KSbO3 (space group Fd-3m), (100) surface; r²SCAN+rVV10; electron affinity (semilocal DFT): 5.04 eV; ionization potential (semilocal DFT): 7.23 eV